| crystal | space group | system | theory | calculated lowest direct band-gap energy E_dir [eV] |
|---|---|---|---|---|
| Cs2Pb2Cl3I3 | P-4m2 | at 3 GPa | HSE06 | 2.329 |
| MgHgSe2 | #156 | - | PBE+D3 | 0.634 |